DFT results

formula  space group  system  method  remark  result
MgAlInSnO6  R3  -  OFR2  doubtful  hole mass (harmonic mean over directions) 2.370 m_e
PbGeI4  C2/m  sheet, 3-layer  rVV10  doubtful  hole mass (harmonic mean over directions) 1.769 m_e
Cd4HgS4Te  Cm  -  r2SCAN  doubtful  hole mass (harmonic mean over directions) 0.514 m_e
Na4CdHgSn2Se8  P-42m  -  r2SCAN  -  hole mass (harmonic mean over directions) 0.735 m_e; energy of mixing from Na2HgSnSe4 and Na2CdSnSe4 in the I-42m structure 0.109 meV/atom
MgPbSSe  P2/m  -  r2SCAN  -  hole mass (harmonic mean over directions) 0.312 m_e; shear modulus (Hill average) 33.76 GPa; Young's modulus (Hill average) 85.90 GPa; Poisson's ratio (Hill average) 0.272; longitudinal speed of sound in a polycrystal 4.220 km/s; transverse speed of sound in a polycrystal 2.361 km/s
KNaHg2Br6  R-3  -  r2SCAN  doubtful  hole mass (harmonic mean over directions) 1.744 m_e
Lu4SnGeTe2  I-4  -  OFR2  -  hole mass (harmonic mean over directions) 0.528 m_e
MgHg2Zn2Te5  I-4m2  -  r2SCAN  -  hole mass (harmonic mean over directions) 0.191 m_e